DFT results

Q: What does DFT (PBEsol) give for a perovskite SrZrO3/BaZrO3 (111) superlattice (repeating sequence of 2 then 2 cation planes, unstressed cell) (remark: not checked against measurements)?
A: The energy relative to 0.5 perovskite SrZrO3 + 0.5 perovskite BaZrO3 is 47.3 meV per formula unit.